Simulation summary

| Crystal | Space group | System | expt. | Functional | Remark | Result |
|---|---|---|---|---|---|---|
| TaTi3FeO10 | Imma, #74 | - | - | r2SCAN+U | - | shear modulus 59 GPa; E 160 GPa |
| Fe2LaP2 | I4/mmm, #139 | - | - | DFT-PBEsol | - | shear modulus 84 GPa; E 209 GPa |
| Ta6Yb4C9 | P2/m, #10 | He_i defect | - | DFT-r2SCAN | - | single-atom helium binding energy in the host -1.24 eV; relaxation volume of one He interstitial 3.2 Å3; net spin moment change of the simulation cell after inserting one helium atom 0.17 μ_B |
| Al8O7Cl8 | P2_1/m, #11 | - | - | r2SCAN+rVV10 | - | formation energy from the elements -2.52 eV atom⁻¹ |
| Cu2MgMn2O6 | C2/m | - | - | r2SCAN+U | - | incompressibility 129 GPa |
| HfGa2-type Al2Ti | - | H_i defect | - | OFR2 | in a cell of 24 atoms | single-atom hydrogen binding energy in the host -0.25 eV; relaxation volume of one H interstitial 1.7 Å3 |
| Ca5Sb3 | P6_3/mcm, #193 | face: (0 0 1) | - | a learned potential, on slabs that it relaxed and DFT didn't | - | Wulff-averaged surface energy from slabs optimized by a machine learning interatomic potential without DFT relaxation 0.72 J m⁻²; fractional contribution of the dominant facet family to the Wulff surface area, using MLFF-relaxed rather than DFT-relaxed slabs 40 %; flatness of the equilibrium crystal shape from slabs relaxed with a machine-learning potential rather than DFT 1.42; equilibrium morphology elongation (slabs optimised with an ML potential, not with DFT) 1; Wulff shape sphericity (MLIP-relaxed slabs, no DFT relaxation) 0.94; area fraction of {001} facets in the Wulff shape (MLIP-relaxed slabs, no DFT relaxation) 5 % |
| (100)-oriented inverse spinel Ga2CuO4 surface | Imma, #74 | - | - | DFT-r2SCAN | - | ionisation energy 6.48 eV |
| (001)-oriented ReVSi4 surface | Cmmm, #65 | - | - | DFT-r2SCAN | - | surface energy γ 2.11 J m⁻² |
| In2Sn2Te3 | R-3m | - | - | a learned potential, on a structure that the potential relaxed and DFT didn't | - | MLIP-relaxed volume (no DFT relaxation) 30.83 A^3/atom; formation energy from a machine-learning potential on its own relaxed structure without DFT relaxation -0.280 eV atom⁻¹; machine-learned force field energy above the hull of competing phases (MLFF-optimised geometry, not optimised by DFT) 47 meV per atom |
| Co4Sc3Cr2V3O16 | P2 | (101) surface | - | DFT-r2SCAN | - | surface energy γ 1.61 J m⁻² |
| SmBe2Si2 | I4/mmm | - | - | DFT-r2SCAN | - | mass density 4.90 g cm⁻³; signed distance to the hull of all other phases (positive above) 105 meV per atom; density of states at the Fermi energy 0.34 per eV per atom |
| pyrochlore Ca2Sb2O7 | - | - | Ca2Sb2O7 (weberite, Imma): band gap = 3.9 eV | DFT-HSE06 | - | computed VBM–CBM gap 1.44 eV |
| malanite (Pt2CuS4) | - | - | - | DFT-r2SCAN | - | magnetic moment per atom 0.00 Bohr magnetons per atom |
| Be3Cu2B | R-3m, #166 | - | - | DFT-PBEsol | - | shear modulus 137 GPa; E 325 GPa |
| (0001)-oriented Mo2Zr3N6 surface | P-6m2, #187 | - | - | PET-MAD, on structures that it relaxed and DFT didn't | on (0001), next to N | dissociative adsorption energy of H2O with fragments on neighboring sites, relaxed and evaluated with a machine-learned potential -0.34 eV |